Computed values

compound & symmetry & method & result \\
\hline
SnZnBa$_{2}$N & P2$_{1}$/m, monoclinic & r2SCAN+rVV10 & volume 29 Å³ per atom \\
ordered Rb$_{0.5}$K$_{1.5}$ZnH$_{4}$ & P$\bar{3}$m1, trigonal & r2SCAN & mean electron effective mass 1.00 electron masses \\
AuAg$_{4}$Pt & C2/m, monoclinic & r2SCAN & colour CIELAB (L*) 81; colour CIELAB (a*) 2; colour CIELAB (b*) 5; colour CIELAB (C*) 5 \\
Y2CoRhC & P4/mmm & HSE06 & calculated band gap 0.0 eV \\